| Compound | Symmetry | Case | Method | V/N [A^3/atom] |
|---|---|---|---|---|
| Z-phase TaCrN | - | -1.5% biaxial strain in the (001) plane | HSE06 | 11 |
| Hg$_3$SSe$_2$ | Cmc2$_1$, orthorhombic | - | optPBE-vdW | 30 |